Simulation summary

r2SCAN+U+rVV10 gives MnSi2O6 [P-1] a density of 3.30 g/cm³ and an energy relative to the most stable decomposition products of 57 meV atom⁻¹.
r²SCAN predicts that a (210)-oriented La2SnO surface [Pnma] (remark: on (210), with the saddle 0.15 eV below the gas) has a DFT-r2SCAN reaction barrier for NH3 dissociation starting from the free molecule and clean surface of 0.00 eV.
r²SCAN predicts that a (101)-oriented Li12Mg5Zn4S15 surface [Imm2] has a surface energy of 0.6 J/m².
r²SCAN predicts that PaNi [Cmcm] has a cell volume per atom of 18 Å^3/atom.
r²SCAN predicts that a (001)-oriented Hf7Pd35Te12 surface [I4/mmm] (remark: on (001), next to Te) has a dissociation barrier of adsorbed H2S (r2SCAN) of 1.94 eV, a DFT-r2SCAN reaction barrier for H2S dissociation starting from the free molecule and clean surface of 1.84 eV, an adsorption energy ΔE_ads of H2S dissociated into neighboring fragments, calculated with r2SCAN of 1.60 eV and a H2S dissociation TS energy (r2SCAN) of 1.84 eV.
HSE predicts that LiAlTa2Nb2O12 [Cmm2] has a calculated bandgap of 3.8 eV.
r²SCAN gives BaCa3Mg8N8 [C2/m] a net magnetization of 0.0 μB/atom.
HSE predicts that K4Ba10CuNb15O50 [P2/m] has a calculated bandgap of 1.8 eV.
r²SCAN predicts that TiRe2Si2 [I4/mmm] has an enthalpy of formation of -0.6 eV atom⁻¹.
r²SCAN gives a (20-21)-oriented TiTa2N3 surface [P63/mmc] a surface energy of 2.4 J/m².
r²SCAN gives CaTi3O7 [Pnma] a shear modulus of 40 GPa and a modulus of elasticity in tension of 94 GPa.
r²SCAN predicts that Ni2Pd3Pt [P4/mmm] has an enthalpy of formation of -0.1 eV atom⁻¹.
r²SCAN gives Nb4WCN4 [Amm2] a density of 9.61 g/cm³, an energy relative to the most stable decomposition products of 30 meV atom⁻¹, a cohesive energy per atom of 7.12 eV atom⁻¹ and an electronic DOS g(EF) of 0.10 per eV per atom.
r²SCAN predicts that a (31-1)-oriented NaY7Ag2Si6As4 surface [Cm] has a surface energy of 1.0 J/m².
r²SCAN predicts that RbSc10O3 [R3m] has a B0 of 73 GPa.
r²SCAN gives MgTaIrZn [F-43m] an enthalpy of formation of -0.3 eV atom⁻¹.
r²SCAN gives Fe3Al2O2N [P-3m1] a cell volume per atom of 10 Å^3/atom.
r²SCAN predicts that Pd2B [P-3m1] has an enthalpy of formation of -0.2 eV atom⁻¹.
r²SCAN predicts that a (010)-oriented ZnBe2S3 surface [Cc] has an IP of 6.5 eV.
r²SCAN predicts that B3AsP2 [P3m1] has a net magnetization of 0.0 μB/atom.
HSE gives BaB5C2N2H3 [Cm] a calculated bandgap of 2.9 eV.
r2SCAN+rVV10 predicts that CuNbMo2S6 [Pnma] has an enthalpy of formation of -1.0 eV atom⁻¹.
r2SCAN+rVV10 predicts that a (0001)-oriented Cs2Hf6P3Te6 surface [P-31m] has a vacuum work function of 1.5 eV.
r2SCAN+rVV10 predicts that a (001)-oriented stannite-type Cu2CdSiTe4 surface (remark: may be polar) has a surface energy of 1.0 J/m².
an optimally tuned hybrid (PBE-based) predicts that OsAsP [Pmn21] has an optimally tuned αSR of 7.9 % and a Wannier spread Ω of the orbital used for tuning of 2.64 Å².
r²SCAN gives CdBe3Te4 [P-43m] an enthalpy of formation of -0.4 eV atom⁻¹.
r²SCAN predicts that YMo3O6 [P-1] has an enthalpy of formation of -2.4 eV atom⁻¹.
HSE gives CaCd2Si2I6F8 [P-3] a calculated bandgap of 3.8 eV.
HSE gives Sn(SO4)2 [P21/c] a calculated direct band gap of 4.42 eV, a density of 3.51 g/cm³ and an energy relative to the most stable decomposition products of -77 meV atom⁻¹.
HSE gives MgSi2O5 [Cmme] a calculated bandgap of 6.8 eV.
r²SCAN gives Ba6MnNb4O18 [R-3m] a calculated bandgap of 2.4 eV.
G0W0 with spin-orbit coupling gives SrAgTeF [P4/nmm] a calculated bandgap of 2.5 eV.